Calculated properties

Q: What does r2SCAN+rVV10 give for indium(I) iodide (InI) (#63)?
A: The lowest optical phonon frequency ω_opt(Γ) is 20 cm⁻¹, the highest zone-centre vibrational frequency including the LO shift is 110 cm⁻¹ and the average frequency of the IR-active modes is 44 cm⁻¹.

Task: estimate the r2SCAN+rVV10 result for Na2 Sb2 Sr1 Zn1 (#26).
Answer: lowest optical phonon frequency ω_opt(Γ) 54 cm⁻¹, highest zone-centre vibrational frequency including the LO shift 215 cm⁻¹ and average frequency of the IR-active modes 97 cm⁻¹

Task: estimate the r2SCAN+rVV10 result for thallium(I) orthoborate (Tl3BO3) (#176).
Answer: lowest optical phonon frequency ω_opt(Γ) 21 cm⁻¹ and highest zone-centre vibrational frequency including the LO shift 1241 cm⁻¹

Q: What does r2SCAN meta-GGA give for As1 Ba1 Cd1 Sn1 (#129)?
A: The lowest optical phonon frequency ω_opt(Γ) is 39 cm⁻¹ and the frequency of the highest optical mode at q = 0 neglecting LO–TO splitting is 179 cm⁻¹.